Calculations on Ba2Sr2Ti2Te3Se5 (P1, no. 1) with DFT-r2SCAN (remark: doubtful: the cell and its end members may not have kept one structure) yield an energy of mixing from BaSrTiSe4 and BaSrTiTe4 in the P21/m structure of 15.01 meV/atom.

With SCAN, we obtain for Zr2AgAl (I4/mmm, no. 139) a theoretical band gap of 0.00 eV.

Calculations on Mn2C (I4/mcm) with PBEsol+SOC yield a density of states within about 0.2 eV of the Fermi level of 1.248 states/eV per atom, a largest spin moment on one atom of 0.554 μB and a largest orbital moment on one atom, in size of 0.005 μB.

With DFT-HSE06, we obtain for CuCd2GaSe4 (I-4, no. 82) (in the CuCd2GaS4 lattice) a theoretical smallest direct gap of 1.696 eV.